Na3Cr2US6 (space group C2/m) by r2SCAN => average volume per atom 19.9 Å3/atom
Sc8P3S4 (space group C2/m) by r2SCAN => first-neighbor distance r(Sc–P) 2.57 Å, first-neighbor distance r(Sc–S) 2.57 Å
TaGe2 (space group No. 139) by r2SCAN => computed electronic band gap E_g with SOC included 0.00 eV [observed: TaGe2 (C40, P6222): band gap = 0 eV (a metal, no gap)]
WNi5Rh6 (space group No. 12) by r2SCAN => first-neighbor distance r(Ni–Rh) 2.59 Å, first-neighbor distance r(W–Rh) 2.60 Å